Computed values

1. (111)-oriented copper with 9.1 × 10¹⁴ oxygen atoms/cm² added to its bare surface, recoil ejection of O from the surface, 6.88 eV primary knock-on atom O in the topmost position, 3 O–Cu bonds to the slab, directed along the normal toward vacuum, 0.66 nm² cell, 0 K, one simulation: r2SCAN molecular dynamics magnetisation integrated within the O's atomic spheres at t = 6.1 fs 0.00 μ_B, magnetisation integrated within the O's atomic spheres at t = 13.59 fs 0.00 μ_B, magnetisation integrated within the O's atomic spheres at t = 24.32 fs 1.12 μ_B, magnetisation integrated within the O's atomic spheres at t = 35.96 fs 1.26 μ_B, magnetisation integrated within the O's atomic spheres at t = 53.2 fs 1.37 μ_B
2. (110)-oriented tungsten with 14.2 × 10¹⁴ oxygen atoms/cm² added to its bare surface, recoil ejection of O from the surface, 7.217 eV primary knock-on atom O in the topmost position, 3 O–W bonds to the slab, directed along the normal toward vacuum, 0.85 nm² cell, 0 K, one simulation: r2SCAN molecular dynamics magnetisation integrated within the O's atomic spheres at t = 6.04 fs 0.00 μ_B, magnetisation integrated within the O's atomic spheres at t = 13.99 fs 0.00 μ_B, magnetisation integrated within the O's atomic spheres at t = 26.02 fs 1.22 μ_B, magnetisation integrated within the O's atomic spheres at t = 43.04 fs 1.42 μ_B, magnetisation integrated within the O's atomic spheres at t = 64.04 fs 1.54 μ_B